Computed values

Formula	Space group	System	Method	Remark	Result
Ag₃CoSc₄	P4/mmm, tetragonal	-	PET-OMat-S (machine-learned potential)	-	lowest optical phonon at the zone centre (negative if imaginary) 55.95 cm⁻¹
Ga₂In₄Se₅S	P3m1, trigonal	P = 8 GPa	B1WC	-	calculated band gap 1.5 eV
GaZn₃Sr₄	Pmm2, orthorhombic	-	HISS	-	volume 32 Å³ per atom
Ag7Al	I4/mmm	-	OFR2	doubtful: it includes the strain energy of another functional's geometry	formation energy 0.0 eV per atom
AlGa₂As₃	Cm, monoclinic	-	DFT-PBEsol	-	calculated band gap 0.6 eV
Pb2SeS3	Cmmm	-	hybrid DFT (HSE06)	-	density 6.646 g/cm³; mean distance to the nearest neighbour 2.459 Å; lattice constant a 8.786 Å; lattice constant b 8.784 Å; lattice constant c 7.634 Å
Al₂MgTe₄	Ama2, orthorhombic	in the unit cell of MgGa₂Te₄	MACE-MPA-0 (machine-learned potential)	-	shear modulus (Hill average) 13.86 GPa; Young's modulus (Hill average) 35.98 GPa; Poisson's ratio (Hill average) 0.298; longitudinal speed of sound in a polycrystal 3.403 km/s; transverse speed of sound in a polycrystal 1.826 km/s; elastic Debye temperature 188.1 K
elemental chlorine (Cl)	I4/mmm, tetragonal	-	GW (G0W0 from PBE)	doubtful: the k-mesh, or the interpolation on it, may be too coarse	density of states within about 0.2 eV of the Fermi level 0.316 states/eV per atom; mean Fermi velocity 15.93 10⁵ m/s